Simulation summary

crystal & symmetry & theory & result \\
\hline
tetragonal Ru$_{2}$YSi$_{2}$ & #139 & r2SCAN+rVV10 & calculated density 7.02 g cm⁻³; E$_{compound}$ − E$_{competing}$ phases -168 meV/atom; energy of cohesion 6.44 eV/atom; total DOS at the Fermi energy 0.42 per eV per atom \\
hexagonal RuZr$_{6}$Si$_{2}$ & #189 & Meep, on r2SCAN & extinction ratio of the wire-grid polariser at a wavelength of 365 nm 31.5 dB; wire-grid transmission for the passed polarisation at 365 nm 66 % \\